First-principles data

Calculations on the Cl$_{\mathrm{i}}$ defect in cubic As3 Ga4 Sb1 (#215) with the study of a defect (r2SCAN+rVV10, against HSE06's band edges) yield a defect's formation energy in mid-gap, under the growth that favours it of 2.85 eV and an interstitial's formation energy in mid-gap, from its element of 1.16 eV.

With the study of a defect (r2SCAN+rVV10, against HSE06's band edges), we obtain for the Al$_{\mathrm{Ge}}$ defect in tetragonal Ge1 Mg1 Sb2 (#122) a defect's formation energy in mid-gap, under the growth that favours it of -0.10 eV.

With the study of a defect (r2SCAN+rVV10, against HSE06's band edges), we obtain for the Ga$_{\mathrm{i}}$ defect in monoclinic P3 Sb1 Sn2 Zn2 (#5) a defect's formation energy in mid-gap, under the growth that favours it of 2.56 eV and an interstitial's formation energy in mid-gap, from its element of 2.01 eV.

With the study of a defect (r2SCAN, against HSE06's band edges), we obtain for the S$_{\mathrm{i}}$ defect in cubic SnS$_{2}$ (tin(IV) sulfide) (#227) a defect's formation energy in mid-gap, under the growth that favours it of 1.31 eV and an interstitial's formation energy in mid-gap, from its element of 1.31 eV.

Calculations on interstitial Mg in X2-Y2SiO5 (C2/c) with the study of a defect (r2SCAN, against HSE06's band edges) yield a defect's formation energy in mid-gap, under the growth that favours it of 0.37 eV and an interstitial's formation energy in mid-gap, from its element of -0.64 eV.

Calculations on the H$_{\mathrm{i}}$ defect in monoclinic Ag2 Ge1 Hg1 Se3 Te1 (#8) with the study of a defect (r2SCAN+rVV10, against HSE06's band edges) yield a defect's formation energy in mid-gap, under the growth that favours it of 1.10 eV.

With the study of a defect (r2SCAN, against HSE06's band edges), we obtain for the S$_{\mathrm{i}}$ defect in rhombohedral La3 O6 Sc1 (#148) a defect's formation energy in mid-gap, under the growth that favours it of 2.90 eV and an interstitial's formation energy in mid-gap, from its element of 1.68 eV.

With the study of a defect (r2SCAN+rVV10, against HSE06's band edges), we obtain for the C$_{\mathrm{i}}$ defect in rhombohedral As2 Se1 Te2 (#166) a defect's formation energy in mid-gap, under the growth that favours it of 3.39 eV and an interstitial's formation energy in mid-gap, from its element of 3.39 eV.

Calculations on the Li$_{\mathrm{i}}$ defect in orthorhombic Bi$_{2}$O$_{2}$S (bismuth oxysulphide) (#58) with the study of a defect (r2SCAN, against HSE06's band edges) yield a defect's formation energy in mid-gap, under the growth that favours it of 0.78 eV and an interstitial's formation energy in mid-gap, from its element of -1.52 eV.

Calculations on the F$_{\mathrm{i}}$ defect in orthorhombic Ca5 Ga6 O14 (#36) with the study of a defect (r2SCAN, against HSE06's band edges, with one trapped carrier's self-interaction removed) yield a defect's formation energy in mid-gap, under the growth that favours it of 1.16 eV and an interstitial's formation energy in mid-gap, from its element of -2.54 eV.

With the study of a defect (r2SCAN, against HSE06's band edges, with one trapped carrier's self-interaction removed), we obtain for the Na$_{\mathrm{i}}$ defect in tetragonal Ca3 O8 Ta2 (#88) a defect's formation energy in mid-gap, under the growth that favours it of 0.82 eV and an interstitial's formation energy in mid-gap, from its element of 0.16 eV.

Calculations on the P$_{\mathrm{S}}$ defect in tetragonal Be2 Cu1 Ga1 S4 (#121) with the study of a defect (r2SCAN, against HSE06's band edges) yield a defect's formation energy in mid-gap, under the growth that favours it of 0.80 eV.

Calculations on the Ag$_{\mathrm{i}}$ defect in hexagonal Ba1 O4 Sn3 (#190) with the study of a defect (r2SCAN, against HSE06's band edges) yield a defect's formation energy in mid-gap, under the growth that favours it of 1.28 eV and an interstitial's formation energy in mid-gap, from its element of 1.28 eV.

Calculations on Ni on In's site in zinc-blende InP (F-43m) with the study of a defect (r2SCAN, against HSE06's band edges) yield a defect's formation energy in mid-gap, under the growth that favours it of 1.90 eV.

With the study of a defect (r2SCAN, against HSE06's band edges), we obtain for interstitial Ag in InGa7As8 (F-43m) a defect's formation energy in mid-gap, under the growth that favours it of 1.93 eV and an interstitial's formation energy in mid-gap, from its element of 1.93 eV.

With the study of a defect (r2SCAN+rVV10, against HSE06's band edges), we obtain for the Pd$_{\mathrm{Ag}}$ defect in cubic Ag3 Ge3 P6 Sn2 (#217) a defect's formation energy in mid-gap, under the growth that favours it of 0.25 eV.

With the study of a defect (r2SCAN, against HSE06's band edges, with one trapped carrier's self-interaction removed), we obtain for the K$_{\mathrm{Pb}}$ defect in monoclinic O6 Pb4 Ti1 (#9) a defect's formation energy in mid-gap, under the growth that favours it of -0.30 eV.

With the study of a defect (r2SCAN+rVV10, against HSE06's band edges), we obtain for the Li$_{\mathrm{In}}$ defect in monoclinic Al2 As3 In1 (#9) a defect's formation energy in mid-gap, under the growth that favours it of 0.97 eV and a defect's formation energy in mid-gap on its cheapest site, under the growth that favours it of 0.97 eV.

Calculations on the Cu$_{\mathrm{i}}$ defect in anosovite-type tritantalum pentanitride with the study of a defect (r2SCAN, against HSE06's band edges) yield a defect's formation energy in mid-gap, under the growth that favours it of 0.38 eV and a mid-gap cost of interstitial Cu from its element of 0.38 eV.

Calculations on the Co$_{\mathrm{Al}}$ defect in YAM (yttrium aluminum monoclinic) with the study of a defect (r2SCAN, against HSE06's band edges) yield a defect's formation energy in mid-gap, under the growth that favours it of 0.52 eV.

With the study of a defect (r2SCAN, against HSE06's band edges), we obtain for the O$_{\mathrm{i}}$ defect in tetragonal Al1 Cu1 Hg2 Se4 (#82) a defect's formation energy in mid-gap, under the growth that favours it of 2.92 eV and an interstitial's formation energy in mid-gap, from its element of -0.94 eV.

With the study of a defect (r2SCAN, against HSE06's band edges), we obtain for the F$_{\mathrm{i}}$ defect in rhombohedral Ba3 La4 O9 (#146) a defect's formation energy in mid-gap, under the growth that favours it of -0.36 eV and a mid-gap cost of interstitial F from its element of -4.43 eV.

With the study of a defect (r2SCAN, against HSE06's band edges), we obtain for the Mg$_{\mathrm{i}}$ defect in inverse spinel dizinc stannate (#74) a defect's formation energy in mid-gap, under the growth that favours it of -0.10 eV and an interstitial's formation energy in mid-gap, from its element of -3.33 eV.

With the study of a defect (r2SCAN, against HSE06's band edges, with one trapped carrier's self-interaction removed), we obtain for the Zn$_{\mathrm{Ga}}$ defect in GaN (gallium(III) nitride) a defect's formation energy in mid-gap, under the growth that favours it of 1.53 eV.

With the study of a defect (r2SCAN, against HSE06's band edges), we obtain for the Zn$_{\mathrm{i}}$ defect in tetragonal zirconium oxide a defect's formation energy in mid-gap, under the growth that favours it of 2.01 eV and an interstitial's formation energy in mid-gap, from its element of 2.01 eV.

Calculations on the Pt$_{\mathrm{In}}$ defect in tetragonal Al1 In1 P2 (#115) with the study of a defect (r2SCAN, against HSE06's band edges) yield a defect's formation energy in mid-gap, under the growth that favours it of 2.77 eV.

Calculations on the Al$_{\mathrm{i}}$ defect in orthorhombic Zn$_{2}$TiO$_{4}$ (dizinc titanate) (#74) with the study of a defect (r2SCAN, against HSE06's band edges, with one trapped carrier's self-interaction removed) yield a defect's formation energy in mid-gap, under the growth that favours it of -0.59 eV and an interstitial's formation energy in mid-gap, from its element of -4.18 eV.

Calculations on the Cu$_{\mathrm{i}}$ defect in cubic Bi3 Ga5 O12 (#230) with the study of a defect (r2SCAN, against HSE06's band edges) yield a defect's formation energy in mid-gap, under the growth that favours it of 2.86 eV and an interstitial's formation energy in mid-gap, from its element of 2.86 eV.

Calculations on Si on S's site in Ga2SiS (I-42d) with the study of a defect (r2SCAN, against HSE06's band edges) yield a defect's formation energy in mid-gap, under the growth that favours it of 0.98 eV.

With the study of a defect (r2SCAN, against HSE06's band edges), we obtain for the F$_{\mathrm{i}}$ defect in triclinic HfTiO$_{4}$ (hafnium titanate) (#2) a defect's formation energy in mid-gap, under the growth that favours it of 1.72 eV and an interstitial's formation energy in mid-gap, from its element of -1.07 eV.

Calculations on interstitial Mg in AgCuHgGeTe4 (I-4) with the study of a defect (r2SCAN, against HSE06's band edges) yield a defect's formation energy in mid-gap, under the growth that favours it of 1.21 eV and an interstitial's formation energy in mid-gap, from its element of -0.78 eV.

With the study of a defect (r2SCAN, against HSE06's band edges), we obtain for the Fe$_{\mathrm{i}}$ defect in orthorhombic lead zirconium oxide a defect's formation energy in mid-gap, under the growth that favours it of 1.54 eV and an interstitial's formation energy in mid-gap, from its element of 1.05 eV.